crystal & symmetry & method & bulk modulus B [GPa] \\
\hline
ZnGeF6 & P-31c & PET-MAD-S 1.6 (machine-learned potential) & 47 \\